DFT results

r²SCAN gives a hydrogen–nitrogen defect pair ($\mathrm{H_{i}}$–$\mathrm{N_{O}}$) in cuprite Cu$_2$O (charge state 0) (remark: such values missed their lab check, which had only other elements) an initial-state Cu 2p binding-energy shift from the perfect crystal (mean over 2 atoms 1.9 Å from the defect's centre) of -0.04 eV, an initial-state Cu 2p binding-energy shift from the perfect crystal (one atom 2.1 Å from the defect's centre) of 0.09 eV, an initial-state Cu 2p binding-energy shift from the perfect crystal (one atom 2.3 Å from the defect's centre) of 0.13 eV, an initial-state Cu 2p binding-energy shift from the perfect crystal (one atom 2.8 Å from the defect's centre) of 0.10 eV, an initial-state Cu 2p binding-energy shift from the perfect crystal (mean over 2 atoms 3.0 Å from the defect's centre) of -0.07 eV and an initial-state Cu 2p binding-energy shift from the perfect crystal (one atom 3.3 Å from the defect's centre) of -0.05 eV.